Calculated properties

Compound	Case	Functional	Remark	Result
bare Ru(0001)	reaction Ta(NMe2)5 → Ta(NMe2)4* + NMe2* (Ta(NMe2)5 = pentakis(dimethylamido)tantalum) at a full inhibitor layer of acetylacetone (enol) (bound by Hacac → C5H7O2* + ½ H2; 2.5 per nm²), 1.57 nm² cell, gas at 10 Pa	transition-state theory on optB88-vdW//r²SCAN+rVV10	not checked against measurements; from a constrained structure, not a true saddle; the final products' energy is unknown; the inhibitors move aside, over an unknown barrier; with estimated vibrations	log10 of the net rate per site in s⁻¹ at 150 °C, ignoring competing reactions -23.5; log10 of the net rate per site in s⁻¹ at 250 °C, ignoring competing reactions -20.3; log10 of the net rate per site in s⁻¹ at 350 °C, ignoring competing reactions -18.1
methylated a-SiO2 slab modeling SiOCH, bearing 2.8 Si-CH3 groups and 1.4 OH groups per nm²	reaction O-H* + MoO2Cl2 → O-MoO2Cl* + HCl at a full inhibitor layer of acetic acid (bound by AcOH + OH* → C2H3O2* + H2O; 0.7 per nm²), in-plane cell area 1.45 nm², pressure of the gas 10 Pa	transition-state theory on optB88-vdW//r²SCAN+rVV10	not checked against measurements; one patch of a glass that a learned potential made; the slab may have a lower form; with estimated vibrations	log10 of the net rate per site in s⁻¹ at 250 °C, ignoring competing reactions -4.7; log10 of the net rate per site in s⁻¹ at 400 °C, ignoring competing reactions -3.7; log10 of the net rate per site in s⁻¹ at 550 °C, ignoring competing reactions -3.0
amorphous Si3N4, surface groups: 4.3 NH2/nm² + 4.3 NH/nm²	reaction [C2H3O2]* + Ru(EtCp)(dmpd) → dmpd* + [C2H3O2]Ru(EtCp) (Ru(EtCp)(dmpd) = (2,4-dimethylpentadienyl)(ethylcyclopentadienyl)ruthenium) at a full inhibitor layer of acetic acid (bound by AcOH + NH2* → C2H3O2* + NH3; 4.3 per nm²), less one molecule per cell,, in-plane cell area 1.16 nm², pressure of the gas 10 Pa	transition-state theory on optB88-vdW//r²SCAN+rVV10	not checked against measurements; from a constrained structure, not a true saddle; its edge-sharing tetrahedra may be unusually reactive; one patch of a glass that a learned potential made; the final products' energy is unknown; the slab has a lower form; with estimated vibrations	log10 of the net rate per site in s⁻¹ at 150 °C, ignoring competing reactions -44.9; log10 of the net rate per site in s⁻¹ at 250 °C, ignoring competing reactions -36.4; log10 of the net rate per site in s⁻¹ at 350 °C, ignoring competing reactions -30.7
bare W(110) surface	reaction MoO2Cl2 → MoOCl2* + O* at a full inhibitor layer of pyridine (bound by pyridine → C5H4N* + ½ H2; 4.7 per nm²), less one molecule per cell,, in-plane cell area 1.48 nm², pressure of the gas 10 Pa	transition-state theory on rev-vdW-DF2//r²SCAN+rVV10	not checked against measurements; from a constrained structure, not a true saddle; its electronic state is in doubt; the inhibitors move aside, over an unknown barrier; the rate leaves out the wait in a deeper state, so may be far too fast; the top may be a constrained point on the way into the layer; with estimated vibrations	log10 of the net rate per site in s⁻¹ at 250 °C, ignoring competing reactions 1.3; log10 of the net rate per site in s⁻¹ at 400 °C, ignoring competing reactions 3.8; log10 of the net rate per site in s⁻¹ at 550 °C, ignoring competing reactions 4.1
a-HfO2 with an OH site density of 6.7 sites/nm²	reaction [C2H3O2]* + Hf(NEtMe)4 → NEtMe* + [C2H3O2]Hf(NEtMe)3* (Hf(NEtMe)4 = tetrakis(ethylmethylamido)hafnium) at a full inhibitor layer of acetic acid (bound by AcOH + OH* → C2H3O2* + H2O; 6.7 per nm²), less one molecule per cell,, in-plane cell area 1.19 nm², pressure of the gas 10 Pa	transition-state theory on r²SCAN+rVV10	not checked against measurements; an unconfirmed saddle; crowded by its periodic images; one patch of a glass that a learned potential made; the product can fall back, so it assumes a further step that takes 1 s; with estimated vibrations	log10 of the net rate per site in s⁻¹ at 150 °C, ignoring competing reactions -26.7; log10 of the net rate per site in s⁻¹ at 250 °C, ignoring competing reactions -25.4; log10 of the net rate per site in s⁻¹ at 350 °C, ignoring competing reactions -24.6
a-Al2O3 with an OH site density of 7.2 sites/nm²	reaction MoCl5 → MoCl4* + Cl* at a full inhibitor layer of hexanethiol (bound by HexSH + OH* → C6H13S* + H2O; 4.5 per nm²), less one molecule per cell,, in-plane cell area 1.11 nm², pressure of the gas 10 Pa	transition-state theory on optB88-vdW//r²SCAN+rVV10	not checked against measurements; in the adsorbed product the ligand only bridges to the surface; one patch of a glass that a learned potential made; the product can fall back, so it assumes a further step that takes 1 s; the slab has a lower form; the top may be a constrained point on the way into the layer; with estimated vibrations	log10 of the net rate per site in s⁻¹ at 250 °C, ignoring competing reactions -9.8; log10 of the net rate per site in s⁻¹ at 400 °C, ignoring competing reactions -10.7; log10 of the net rate per site in s⁻¹ at 550 °C, ignoring competing reactions -11.2